Within HSE06, Rh2Al3 in P-3m1 is found to have a theoretical energy gap of 0.00 eV.
The (001) face of Hf2NiC in No. 63 (10.1 Å film) was studied in vdW-DF3-opt2 (remark: doubtful: it includes the strain energy of another functional's geometry), where its surface energy σ equals 2.77 J m-2.